rev-vdW-DF2 run on WPBr (P6̄m2, #187) finished: mean density of states in a window of roughly ±0.2 eV centred on EF = 0.822 states/eV per atom
r²SCAN+D3(BJ) run on InAl3N3As (P3m1) (remark: doubtful: the k-mesh, or the interpolation on it, may be too coarse) finished: mean density of states in a window of roughly ±0.2 eV centred on EF = 0.125 states/eV per atom
PBEsol run on SnSi₃CGe₃ (Pmm2, #25) finished: mean density of states in a window of roughly ±0.2 eV centred on EF = 0.185 states/eV per atom
TPSS run on SnNiPF (P4/mmm, #123), at 12 GPa finished: mean density of states in a window of roughly ±0.2 eV centred on EF = 0.813 states/eV per atom, Fermi-surface average of vF = 2.627 10⁵ m/s, spin polarisation near the Fermi level = -78.41 %, largest local magnetic moment (spin contribution) = 0.663 μ_B